{"formula": "AcVO4", "sg": "P21/c", "case": "substitutional Si on the vanadium site", "xc": "derived from HSE06, and from the study of a defect (r²SCAN, against HSE06's band edges, with one trapped carrier's self-interaction removed)", "depth of the dopant acceptor level from the nearest band edge [eV]": 1.69}
{"formula": "BaLaHOF2", "sg": "R-3m", "case": "substitutional K on the Ba site", "xc": "derived from HSE06, and from the study of a defect (r²SCAN+rVV10, against HSE06's band edges)", "depth of the dopant acceptor level from the nearest band edge [eV]": 1.49}
{"formula": "Mg2ZnTe3", "sg": "Pnnm", "case": "substitutional Li on the Mg site", "xc": "derived from HSE06, and from the study of a defect (r²SCAN+rVV10, against HSE06's band edges, with one trapped carrier's self-interaction removed)", "depth of the dopant acceptor level from the nearest band edge [eV]": 0.56}
{"formula": "KNaGa2O4", "sg": "I-4", "case": "Zn on Ga's site", "xc": "derived from HSE06, and from the study of a defect (r²SCAN, against HSE06's band edges, with one trapped carrier's self-interaction removed)", "depth of the dopant acceptor level from the nearest band edge [eV]": 2.13}
{"formula": "YAl3N4", "sg": "Pmc21", "case": "Be on Al's site", "xc": "derived from HSE06, and from the study of a defect (r²SCAN, against HSE06's band edges)", "depth of the dopant acceptor level from the nearest band edge [eV]": 1.40}
{"formula": "Na2B7C2N4H3", "sg": "Pm", "case": "Be on B's site", "xc": "derived from HSE06, and from the study of a defect (r²SCAN, against HSE06's band edges)", "depth of the dopant acceptor level from the nearest band edge [eV]": 0.72}
{"formula": "BePtBr6", "sg": "P-1", "case": "substitutional Li on the Be site", "xc": "derived from HSE06, and from the study of a defect (r²SCAN+rVV10, against HSE06's band edges, with one trapped carrier's self-interaction removed)", "depth of the dopant acceptor level from the nearest band edge [eV]": 0.80}
{"formula": "Dy9Y6H4O15F11", "sg": "Cm", "case": "substitutional Ca on the Dy site", "xc": "derived from HSE06, and from the study of a defect (r²SCAN, against HSE06's band edges)", "remark": "4f levels left out", "depth of the dopant acceptor level from the nearest band edge [eV]": 2.35}
{"formula": "NaSc(CO3)2", "sg": "R-3", "case": "B on C's site", "xc": "derived from HSE06, and from the study of a defect (r²SCAN, against HSE06's band edges, with one trapped carrier's self-interaction removed)", "depth of the dopant acceptor level from the nearest band edge [eV]": 1.97}
{"formula": "Sr12Ga8Al6O32Te", "sg": "I-4", "case": "substitutional Na on the Sr site", "xc": "derived from HSE06, and from the study of a defect (r²SCAN, against HSE06's band edges, with one trapped carrier's self-interaction removed)", "depth of the dopant acceptor level from the nearest band edge [eV]": 1.11}
{"formula": "garnet-type Sr3Y2Ge3O12", "case": "substitutional Ga on the Ge site", "xc": "derived from HSE06, and from the study of a defect (r²SCAN, against HSE06's band edges, with one trapped carrier's self-interaction removed)", "depth of the dopant acceptor level from the nearest band edge [eV]": 1.60}
{"formula": "Cs3Ta2As4O12Cl", "sg": "R-3m", "case": "substitutional Ge on the As site", "xc": "derived from HSE06, and from the study of a defect (r²SCAN, against HSE06's band edges)", "depth of the dopant acceptor level from the nearest band edge [eV]": 1.71}
{"formula": "Ge(SeO3)2", "sg": "Pa-3", "case": "As on Se's site", "xc": "derived from HSE06, and from the study of a defect (r²SCAN+rVV10, against HSE06's band edges, with one trapped carrier's self-interaction removed)", "depth of the dopant acceptor level from the nearest band edge [eV]": 2.60}
{"formula": "TlAgCd2As2Se6", "sg": "I-42m", "case": "substitutional Ge on the As site", "xc": "derived from HSE06, and from the study of a defect (r²SCAN+rVV10, against HSE06's band edges, with one trapped carrier's self-interaction removed)", "depth of the dopant acceptor level from the nearest band edge [eV]": 0.55}
{"formula": "ScRhO3", "sg": "P21/c", "case": "substitutional Mg on the Sc site", "xc": "derived from HSE06, and from the study of a defect (r²SCAN, against HSE06's band edges, with one trapped carrier's self-interaction removed)", "depth of the dopant acceptor level from the nearest band edge [eV]": 0.40}
{"formula": "SrB5C2N2H3", "sg": "Cm", "case": "substitutional Be on the B site", "xc": "derived from HSE06, and from the study of a defect (r²SCAN, against HSE06's band edges)", "depth of the dopant acceptor level from the nearest band edge [eV]": 1.15}